DFT results

β-ZrSi, (010)-oriented single crystal, current direction [001], completely diffuse boundary scattering at the surfaces by r2SCAN + a Boltzmann size-effect model (remark: not checked against measurements; its bulk resistivity comes from a calculation that missed its lab check) => square-wire resistivity at 295 K and 5 nm linewidth 45.6 μΩ-cm, square-wire resistivity at 295 K and 10 nm linewidth 28.8 μΩ-cm, square-wire resistivity at 295 K and 20 nm linewidth 20.0 μΩ-cm
tetragonal rutile SnO₂, point defect Fe_Sn, charge +1, spin 3/2, about D2h symmetry, nucleus: Fe with 6 O at 1.90 to 1.93 Å, part of the defect and with the most spin by r2SCAN on HSE06 geometries (remark: transition-metal guests' couplings missed their lab check; the ground state is unsure; the orbital term is left out, and may be large) => isotropic hyperfine constant a of iron-57 -12.5 MHz, ⁵⁷Fe dipolar hyperfine parameter A_dip (A∥ = A_iso + 2A_dip) 0.61 MHz
the aqueous cleavage of the Si-N bond of SiH(NH2)2-NHSiH3 (a cluster model of hydrogen-rich nitride or polysilazane) by F⁻, 3 further explicit waters, etchant at 1 mol/L, associative path by ωB97M-V/C-PCM//B3LYP-D4 (remark: this method missed its lab check; the change with temperature is unreliable; ωB97M-V's Si-N barriers are far below those from measured etch rates) => decadic logarithm of the Eyring–Polanyi rate per bond in s⁻¹ at 80 °C with etchant at 1 mol dm⁻³ 0.8
bare NiSi(010), in the setting Pnma, whose b is the shortest axis, Cl atom (in Cl3Si; bonded to Si, and to Ni of the surface) of reacted SiCl4 (split into Cl3Si (on Ni and Si) and Cl (on Si)), coverage 0.89 per nm² by PBEsol ΔSCF on r2SCAN+rVV10 geometries (remark: not checked against measurements; the thin slab distorts; the surface is metastable, as it has a lower form; other products may be lower) => Cl 2p3/2 XPS chemical shift referenced to Cl bonded to Si in the free SiCl₄ molecule after addition of the adsorbate-free surface's work function -2.45 eV
a-SiO₂ (4.1 OH/nm²), Si2Cl6 adsorbed, cell footprint 1.45 nm² by HSE06-D3(BJ)//r2SCAN+rVV10 (remark: not checked against measurements; one patch of a glass that a learned potential made; the slab has a lower form) => non-dissociative adsorption energy (negative if bound) -0.97 eV
perovskite PbTiO3, (001) film at -2% biaxial strain, space group P4mm, pseudocubic axes a ≤ b by DFT-PBEsol (remark: not checked against measurements; the cell is polar, so this may be a frozen ferroelectric's response) => formal-charge ionic polarization 54.2 μC/cm2
a-In-Ga-O (cation ratio In:Ga = 1:5), O atom (bonded to 2 In and 1 Ga; 3.56 Å from the defect) at an O vacancy (charge +2; the missing O was bonded to 2 In and 2 Ga; nearest metals Ga at 2.0 Å, In at 2.4 Å, In at 3.0 Å, Ga at 3.1 Å and In at 3.3 Å) by LAK on r2SCAN geometries (remark: such values missed their lab check; a learned potential made the glass; includes a lasting rearrangement of the glass) => ¹⁷O quadrupole coupling constant (C_Q) 5.57 MHz
tetragonal Ba₅Pb₃ (I4/mcm), at the r2SCAN equilibrium geometry by r2SCAN with spin–orbit coupling + Boltzmann transport with a constant relaxation time (remark: the same calculation in r2SCAN missed its lab check on Hall coefficients for a constant mean free path; the structure isn't fully relaxed; so anisotropic that a polycrystal's value can lie far from the mean) => ordinary low-field Hall coefficient RH for B ∥ a at 295 K (negative for electrons) -75.9 ×10⁻¹⁰ m³/C, normal Hall coefficient at 295 K in a weak magnetic field parallel to c (negative for n-type conduction) 86.1 ×10⁻¹⁰ m³/C, directionally averaged low-field Hall coefficient R0 at T = 295 K -21.9 ×10⁻¹⁰ m³/C
the Mo vacancy on bcc Mo(110), ideal cut by DFT-r2SCAN (remark: not checked against measurements) => formation energy, with the bulk as the reference state 1.51 eV
gaseous 1-isopropylcyclopentadiene (iPrCpH), C atom (bonded to 3 H and C; one of 2 alike), in the isolated-molecule limit by HSE06 ΔSCF on r2SCAN+rVV10 geometries => C 1s core-electron binding energy (CEBE) relative to vacuum after calibration to a single measured line 290.35 eV, C 1s binding energy shift relative to C bonded to 4 H in gas-phase CH₄ -0.49 eV
a-In-Ga-O (cation ratio In:Ga = 1:2), O atom (bonded to 3 In and 1 Ga; 3.44 Å from the defect) at interstitial H (charge -1; as H on metal; nearest metals Ga at 1.8 Å, In at 1.9 Å, In at 2.7 Å, Ga at 2.9 Å and Ga at 3.4 Å) by LAK on r2SCAN geometries (remark: such values missed their lab check; a learned potential made the glass; usually not the lowest form at this charge) => ¹⁷O quadrupole coupling constant (C_Q) 1.55 MHz
gas-phase oxidative addition CoCp(CO) + SiH4 → CoH(SiH3)Cp(CO) by collision-limit rate theory on r2SCAN-D4//ωB97X-D3(BJ) (remark: the same calculation in ωB97M-V missed its lab check on rates; no saddle was found, and the real rate may be far lower; needs a change of spin, so may be far slower; may be far slower at low pressure) => decadic logarithm of an upper limit on the high-pressure rate constant k∞ (cm³ molecule⁻¹ s⁻¹) on the singlet potential energy surface at 100 °C -9.4, decadic logarithm of an upper limit on the high-pressure rate constant k∞ (cm³ molecule⁻¹ s⁻¹) on the singlet potential energy surface at 200 °C -9.3, decadic logarithm of an upper limit on the high-pressure rate constant k∞ (cm³ molecule⁻¹ s⁻¹) on the singlet potential energy surface at 300 °C -9.3, decadic logarithm of an upper limit on the high-pressure rate constant k∞ (cm³ molecule⁻¹ s⁻¹) on the singlet potential energy surface at 400 °C -9.2